Computed values

[DFT (r2SCAN)] Ag(111) / Rh(111) heterojunction, both fcc, listed from the bottom up, matched at 13:16 surface cells, strained by up to 1.4%, each crystal's close-packed rows turned from the last one's by 14° (remark: an idealized interface): net Bader charge per unit area of the lower Ag = 0.6 e/nm², net Bader charge per unit area of the upper Rh = -0.6 e/nm²